Simulation summary

| crystal | space group | functional | result |
|---|---|---|---|
| YFeRuB2 | I-4m2 | DFT-r2SCAN | magnetization M 0.42 μ_B/atom |
| orthorhombic CoZrSi3 | Cmmm | DFT-r2SCAN | distance between the nearest cobalt and silicon atoms 2.15 Å; distance between the nearest zirconium and silicon atoms 2.85 Å |
| ZrSe2 | I4/m | r²SCAN+rVV10 | V/N 30.2 Å^3/atom |
| RhOF | Pmmn | r²SCAN+rVV10 | in-plane effective electron mass m*e,∥ 0.30 mₑ; electron DOS effective mass 1.7 mₑ; CB effective density of states at 300 K 5.6e+19 per cm³; spacing of the two lowest CBs 0.44 eV; effective mass (holes) 0.43 mₑ; in-plane hole effective mass 0.30 mₑ |
| Dy5Au2Sb | I4/mcm | DFT-r2SCAN | elastic shear modulus 27.9 GPa; tensile modulus 74.0 GPa; Poisson coefficient 0.33; mass density 10.5 g/cc; bulk modulus 71.0 GPa; Ranganathan–Ostoja-Starzewski anisotropy index 0.63 |
| monoclinic Au2Na2Si | C2/c | DFT-r2SCAN | density of states at the Fermi energy 0.25 per eV per atom |
| Mg14SiBi | Amm2 | DFT-r2SCAN | average Bader charge of Si -2.23 e; average Bader charge of Bi -2.12 e |
| Cs2CaBr4 | I4/mmm | r²SCAN+rVV10 | mh (∥ ab) 7.7 mₑ; m*h,∥c 3.5 mₑ |
| trigonal SnCa2Rb3Cl9 | P-3m1 | DFT-HSE06 | theoretical band gap 4.63 eV |
| orthorhombic ZnBa2F6 | Cmce | DFT-HSE06 | theoretical band gap 7.42 eV |
| Th2N2Po | I4/mmm | DFT-r2SCAN | me* 0.98 mₑ |
| hexagonal Bi2PtCa6 | P-62m | r²SCAN+rVV10 | calcium 3d density of states at the Fermi energy per eV per calcium atom 0.33; platinum 5d density of states at the Fermi energy per eV per platinum atom 0.047; bismuth 6s density of states at the Fermi energy per eV per bismuth atom 0.006; bismuth 6p density of states at the Fermi energy per eV per bismuth atom 0.17 |
| CaPt2Zn2 | I4/mmm | DFT-r2SCAN | spectral width of the hyperbolic regime 0.00 eV; average interband contribution to Im(ε) in the 800–2500 nm range 35 |
| hexagonal NiZr5Sb3 | P6_3/mcm | DFT-r2SCAN | optical reflectivity R at 450 nm 44 %; optical reflectivity R at 550 nm 48 %; optical reflectivity R at 633 nm 51 %; optical reflectivity R at 650 nm 50 % |
| YAl2 | P63/mmc | DFT-r2SCAN | C_abs/V of a small sphere in water (400–700 nm) 11 μm²/μm³; C_abs/V of a small sphere in water (700–1350 nm) 5.2 μm²/μm³ |
| triclinic AlGaMgTe2Se2 | P1 | r²SCAN+rVV10 | electron effective mass along a direction 22° from [101] 0.36 mₑ; effective mass of electrons at an angle of 13° to the crystallographic b axis 0.48 mₑ; electron effective mass along a direction 7° from [1−1−1] 0.56 mₑ |